hybrid DFT (HSE06) predicts that rhombohedral Ba3Ir2O9 in R3m has a calculated least direct gap of 2.19 eV.
DFT (r2SCAN) predicts that the (100) surface plane of tetragonal CaAuSi3 in I4mm has a work function of 3.9 eV.